Mo₂N (I4₁/amd), freestanding (100) thin film (t = 0.85 nm), 4-layer slab | PBEsol on rescaled r2SCAN geometries (remark: this method missed its lab check on elements' work functions) | work function: 4.09 eV
I/Au(100) with 5.9 I atoms nm⁻² adsorbed on the originally clean surface, 1.34 nm² surface cell | RPBE//r2SCAN+rVV10 (remark: r2SCAN+rVV10 missed its lab check on level shifts) | work function: 5.04 eV | ΔΦ relative to the unmodified surface: 0.19 eV
Br/Rh(111) with 5.4 Br atoms nm⁻² adsorbed on the originally clean surface, 0.75 nm² surface cell | rev-vdW-DF2//r2SCAN+rVV10 (remark: r2SCAN+rVV10 missed its lab check on level shifts; r2SCAN+rVV10's magnetism here may be an artefact) | work function: 4.84 eV | ΔΦ relative to the unmodified surface: -0.60 eV
HfSi2 (Cmcm), free-standing 0.73 nm thick (001) film, 4 atomic layers | PBEsol on rescaled r2SCAN geometries (remark: this method missed its lab check on elements' work functions) | work function: 4.41 eV